Calculated properties

PBEsol+SOC predicts that MgLa2FeO6 (C2/m) (at 4 GPa) has a density of states within about 0.2 eV of the Fermi level of 0.519 states/eV per atom, a largest spin moment on one atom of 1.663 μB and a largest orbital moment on one atom, in size of 0.063 μB.

LDA predicts that D03-ordered AlFe3 (-2.4% [111] uniaxial strain) (remark: doubtful) has a magnetocrystalline anisotropy (positive for an easy axis) of 0.014 meV/atom, a magnetocrystalline anisotropy per volume (positive for an easy axis) of 0.218 MJ/m³, an orbital moment of the most magnetic element of 0.016 μB, an energy relative to the unstrained cell of 8.593 meV/atom and a uniaxial stress, positive in tension of -11.34 GPa. Measurements on unstrained AlFe3 (Fm-3m) find a magnetic anisotropy constant of -0.008 MJ/m³ (298 K, annealed, fully ordered, 13.9 wt% Al).